First-principles data

crystal	space group	case	method	volume [Å³ per atom]
Mo2W2SeTe7	#6	-1% [010] uniaxial strain	rev-vdW-DF2	24.7
KCo2Zn9	P6/mmm	-	PBEsol	17.0
scandium orthoarsenate	#82	-	PBEsol	22.4
Ga3AlP4 (gallium aluminum phosphide)	#156	-2% [0001] uniaxial strain	rSCAN	20.3
In2CdF4	I4/mmm	-	CHGNet 0.3.0 (machine-learned potential)	19.3
GaInSTe	#31	-3% [100] uniaxial strain	PBEsol	24.9
GaAgOTe	#160	-	LDA	17.8
Al3P2As	P3m1	+2.25% biaxial strain in the (10-10) plane	PET-MAD-S 1.6 (machine-learned potential)	22.0
ZrHf2CN2	#5	atomic ordering with C2 symmetry	PBE	12.1
CoPdSi2	P21	-0.8% biaxial strain in the (001) plane	PBE	12.5
Ni6GeSi	P4/mmm	-2% biaxial strain in the (001) plane	PET-OMAD-S (machine-learned potential)	10.4
Ag2AlGaS4 (silver aluminum gallium sulfide)	#82	-	r²SCAN	21.3